DFT-LDA run on wurtzite Si₀.₅Ge₀.₅ finished: bulk elastic modulus = 86 GPa
MACE-MPA-0 (machine-learned potential) run on V₂W₂CN₃ [Pmm2] finished: bulk elastic modulus = 404 GPa